Computed values

thortveitite-type scandium pyrogermanate, at 9 GPa | HSE06 hybrid DFT | strong-absorption onset (α = 10 μm⁻¹): 7.195 eV | reflectance (589 nm): 7.919 % | refractive index at 589 nm: 1.783 | Im(ñ) at 589 nm: 0.000 | refractive index at 193 nm: 2.110 | Im(ñ) at 193 nm: 0.000 [experiment: Sc2Ge2O7 (C2/m) at ambient pressure: refractive index 1.847]
C8H24Al2N2 [P2_1/c] | rVV10 | G_Hill: 4.40 GPa | E_Hill: 11.56 GPa | Poisson's ratio (Hill): 0.314